Computed values

[RPBE//r2SCAN+rVV10] 1 ML H(fcc)/Ru(0001), reaction BuSH → SH* + C4H9* (BuSH = butanethiol), slab cell with a surface area of 1.01 nm² (remark: not checked against measurements): reaction energy (from the separated reactants to the adsorbed products, with the surface annealed) = 1.50 eV
[r2SCAN+rVV10//rev-vdW-DF2] elementary step CH₂* + O* → CH* + OH* on Mo(321) (remark: not checked against measurements): reaction energy (each species adsorbed separately) = 0.15 eV
[optB88-vdW//r2SCAN+rVV10] methylated a-SiO₂ (SiOCH model) with 2.8 Si-CH₃ and 1.4 OH per nm², reaction OH* + HexSH → C6H13S* + H2O (HexSH = hexanethiol), slab cell with a surface area of 1.45 nm² (remark: not checked against measurements; one patch of a glass that a learned potential made; the slab may have a lower form): reaction energy (from the separated reactants to the adsorbed products) = -0.28 eV, reaction energy (from the separated reactants to the separated products) = 0.12 eV, desorption energy of the gaseous product = 0.40 eV
[r2SCAN+rVV10] Rh(111) surface, no adsorbates or surface termination groups, reaction NMe2* + H* → HNMe2 (ligand's removal by adsorbed hydrogen; following HNMe2 → NMe2* + H*), lateral cell area of 0.99 nm² (remark: not checked against measurements; r2SCAN+rVV10's magnetism here may be an artefact): reaction energy (to the separated products) = 1.54 eV, reaction energy (to the adsorbed products, before desorption) = -0.05 eV, desorption energy of the gaseous product = 1.59 eV
[rev-vdW-DF2//r2SCAN+rVV10] bare (110) face of tungsten, reaction Hf(NMe2)4 → C8H23HfN4* + H* (by C-H scission; Hf(NMe2)4 = tetrakis(dimethylamido)hafnium) at a full inhibitor layer of methanesulfonic acid (bound by MeSO3H → CH3SO3* + ½ H2; 6.1 per nm²), slab cell with a surface area of 1.48 nm² (remark: not checked against measurements; a product has no bond to the surface, and might desorb; includes a rearrangement of the surface; the inhibitors move aside, over an unknown barrier): reaction energy (from the separated reactants to the adsorbed products) = -0.40 eV